{"compound": "gaseous AlCl3(C2H4)⁻", "system": "doublet, anion of: trichloro(ethylene)aluminium", "method": "ωB97X-D3(BJ)", "Al–Cl interatomic distance (central atom to ligand) [Å]": 2.177, "shortest centre–ligand Al–C bond distance [Å]": 1.994, "longest Al–C distance from the central atom to a ligand [Å]": 2.838, "smallest C2H4-Al-Cl angle [degrees]": 101, "largest C2H4-Al-Cl angle [degrees]": 127, "θ_min(Cl–Al–Cl) [°]": 108}
{"compound": "gaseous AlClI", "system": "name: chloroiodoaluminium", "method": "ωB97X-D3(BJ)", "interatomic distance d(Al-Cl) [Å]": 2.101, "interatomic distance d(Al-I) [Å]": 2.462, "Cl–Al–I angle [°]": 118}
{"compound": "gaseous AlCl", "method": "PBE0-D3(BJ)", "coordination bond length Al-Cl, central atom to ligand [Å]": 2.147, "intrinsic atomic orbital charge on the central Al [e]": 0.40, "Q_Bader of the central Al [e]": 0.85}
{"compound": "the product complex of the gas-phase ligand exchange MoCl4 + AlH(CH3)2 → MoHCl3 + Al(CH3)2Cl", "system": "triplet", "method": "ωB97X-D3(BJ)", "Al–Cl separation for the bond created by the reaction [Å]": 2.25, "bond order (Mayer) of the Al–Cl bond formed on going from reactants to products": 0.67}
{"compound": "the transition state of the gas-phase ligand exchange RhCl3 + Al(C2H5)3 → Rh(C2H5)Cl2 + Al(C2H5)2Cl", "system": "singlet path, step 2 of 2", "method": "ωB97X-D3(BJ)", "Al–Cl separation for the bond created by the reaction [Å]": 2.12, "bond order (Mayer) of the Al–Cl bond formed on going from reactants to products": 1.09}
{"compound": "gaseous AlCl(NHMe)⁻", "system": "singlet, anion of: chloro(methylamido)aluminium", "method": "ωB97X-D3(BJ)", "interatomic distance d(Al-Cl) [Å]": 2.316, "interatomic distance d(Al-N) [Å]": 1.842, "Cl–Al–N angle [°]": 94}
{"compound": "complex of InCl2I with AlClI2 formed when InCl3 and AlI3 exchange ligands in the gas phase", "system": "singlet", "method": "ωB97X-D3(BJ)", "Al–Cl separation for the bond created by the reaction [Å]": 2.09, "bond order (Mayer) of the Al–Cl bond formed on going from reactants to products": 1.25}
{"compound": "gas-phase protolysis Al(N(CH3)2)3 + HCl → Al(N(CH3)2)2Cl + HN(CH3)2", "method": "ωB97X-D3(BJ)", "r(Al–Cl) for the bond formed in the first product [Å]": 2.10, "Al–Cl Mayer bond order in the first product (new bond)": 1.13, "first product's Hirshfeld charge on aluminum [e]": 0.57, "H–N internuclear separation for the new bond in the second-listed product [Å]": 1.01, "Mayer bond order of the new H-N bond in the second product": 0.98}